At the r²SCAN+DMFT at 600 K with J = 1.5 eV and a fixed double counting, paramagnetic, with an assumed rate for phonons level, B20 MnSi [P213] (j: 1.5, double counting: fixed, bands: r2scan, kelvin: 600) shows a DMFT-calculated dc resistivity in the PM phase at 600 K of 224 μΩ cm and a DMFT thermopower in the paramagnetic state at 600 K of 4 μV/K.